At the HSE06 level, Ag3BiSe4 (space group Pc) shows a density of states within about 0.4 eV of the Fermi level of 0.478 states/eV per atom.
According to HSE06, trigonal Ni9Pt2Co (space group P-3m1) ((0001) biaxial strain, ε = +1%) has a density of states within about 0.4 eV of the Fermi level of 0.295 states/eV per atom, a spin polarisation near the Fermi level of -39.50 % and a largest spin moment on one atom of 2.102 μB.
According to TPSS, tetragonal GaSc5As6 (space group P4/mmm) has a density of states within about 0.4 eV of the Fermi level of 0.238 states/eV per atom.
According to SCAN+rVV10, tetragonal IrFeZr2 (space group P4/mmm) (uud spin arrangement) has a density of states within about 0.4 eV of the Fermi level of 0.637 states/eV per atom, a spin polarisation near the Fermi level of 7.73 % and a largest spin moment on one atom of 1.663 μB.
According to AM05, tetragonal Al6PtCoRu4 (space group P4/mmm) ((001)-plane biaxial strain: +1%, cell clamped out of plane) has a density of states within about 0.4 eV of the Fermi level of 0.636 states/eV per atom.
At the BEEF-vdW level, Ag3HfRh8 (space group P3m1) shows a density of states within about 0.4 eV of the Fermi level of 1.084 states/eV per atom.
According to r²SCAN, tetragonal Mo3NbTa2 (space group I4/mmm) ((001) biaxial strain, ε = -0.75%) has a density of states within about 0.4 eV of the Fermi level of 0.720 states/eV per atom, an energy relative to the unstrained cell of 2.614 meV/atom and a mean in-plane stress, positive in tension of -3.341 GPa.
According to r²SCAN, rhombohedral MoTi5CrN7 (space group R3m) (at the lattice parameters of CrTi5HfN7) has a density of states within about 0.4 eV of the Fermi level of 0.436 states/eV per atom, a spin polarisation near the Fermi level of -0.58 % and a largest spin moment on one atom of 2.503 μB.
According to MS-B86bl, Sc8AsPS4 (space group Amm2) has a density of states within about 0.4 eV of the Fermi level of 0.547 states/eV per atom.
According to HSE06, orthorhombic Ir3Ru2NiBa3As6 (space group F222) ((100)-plane biaxial strain: +2.4%, cell clamped out of plane) has a density of states within about 0.4 eV of the Fermi level of 0.448 states/eV per atom, an energy relative to the unstrained cell of 13.46 meV/atom and a mean in-plane stress, positive in tension of 3.863 GPa.
According to PBEsol, tetragonal Ni4Pt (space group I4/mmm) ((100)-layered antiferromagnetic order) (remark: doubtful: a label or description may not fit the structure that was computed) has a density of states within about 0.4 eV of the Fermi level of 1.802 states/eV per atom, a largest spin moment on one atom of 0.573 μB and an energy relative to the ferromagnetic start of 22.26 meV per Ni atom.
At the HSE06 level, orthorhombic In2Au5 (space group Cccm) shows a density of states within about 0.4 eV of the Fermi level of 0.264 states/eV per atom.